| Formula | Symmetry | System | Theory | Result | lab value |
|---|---|---|---|---|---|
| cubic BaF2 | Fm-3m | - | PET-MAD-S 1.6+D3(BJ) (machine-learned potential) | average lattice thermal conductivity at 300 K 9.347 W/(m·K); isotopically pure lattice thermal conductivity κ_pure at 300 K, averaged over x, y and z 9.375 W/(m·K) | thermal conductivity 12 W/(m K) (fluorite, 300 K) |
| Be2MgN2 | P-3m1 | at 3 GPa | PET-MAD-S 1.6 (machine-learned potential) | average lattice thermal conductivity at 300 K 41.94 W/(m·K); phonon thermal conductivity perpendicular to the c-axis at 300 K 48.36 W/(m·K); phonon thermal conductivity along the c-axis at 300 K 29.09 W/(m·K); isotopically pure lattice thermal conductivity κ_pure at 300 K, averaged over x, y and z 44.23 W/(m·K) | - |